DFT results

PbRuO2Se (space group P4/mmm), at 15 gigapascals; DFT-PBE; density of electronic states g(E) within roughly 0.2 eV on either side of the Fermi level 0.696 states/eV per atom
V6GeSi (space group Pm-3); DFT-PBE; density of electronic states g(E) within roughly 0.2 eV on either side of the Fermi level 1.433 states/eV per atom
ZrVSi2 (space group Pmc21); DFT-PBEsol; density of electronic states g(E) within roughly 0.2 eV on either side of the Fermi level 0.668 states/eV per atom
CuSiSb2 (space group P4/mmm), at 4 gigapascals; PW91+SOC; density of electronic states g(E) within roughly 0.2 eV on either side of the Fermi level 0.506 states/eV per atom
Ru-Ir-Co compound RuIr2Co3 (space group P3m1); DFT-PBE; density of electronic states g(E) within roughly 0.2 eV on either side of the Fermi level 1.069 states/eV per atom; spin polarization ratio near the Fermi energy -9.95 %; maximum local spin moment 1.728 Bohr magnetons
Fe-Pt-Ni compound FePt2Ni (space group Pmmm); DFT-PBEsol; density of electronic states g(E) within roughly 0.2 eV on either side of the Fermi level 1.085 states/eV per atom; average Fermi velocity 3.116 10⁵ m/s; spin polarization ratio near the Fermi energy -28.08 %; maximum local spin moment 2.934 Bohr magnetons
Pb2GeSn (space group Pmm2); rSCAN; density of electronic states g(E) within roughly 0.2 eV on either side of the Fermi level 0.227 states/eV per atom
iron nickel boride FeNiB2 (space group P21/m), [100] axis strained uniaxially by -0.75%; DFT (r2SCAN); density of electronic states g(E) within roughly 0.2 eV on either side of the Fermi level 0.332 states/eV per atom
Co-Ru-Al compound CoRuAl2 (space group P4/mmm); DFT-PBEsol; density of electronic states g(E) within roughly 0.2 eV on either side of the Fermi level 0.582 states/eV per atom; average Fermi velocity 3.717 10⁵ m/s
Co-Ag compound CoAg (space group Cmmm); DFT-PBE; density of electronic states g(E) within roughly 0.2 eV on either side of the Fermi level 1.056 states/eV per atom; average Fermi velocity 3.353 10⁵ m/s; spin polarization ratio near the Fermi energy -73.30 %; maximum local spin moment 1.833 Bohr magnetons
iron cobalt boride FeCoB2 (space group Pmn21); DFT-PBEsol; density of electronic states g(E) within roughly 0.2 eV on either side of the Fermi level 0.612 states/eV per atom; spin polarization ratio near the Fermi energy -66.64 %; maximum local spin moment 1.233 Bohr magnetons
theta-Ni2Si (space group P63/mmc); revTPSS; density of electronic states g(E) within roughly 0.2 eV on either side of the Fermi level 0.551 states/eV per atom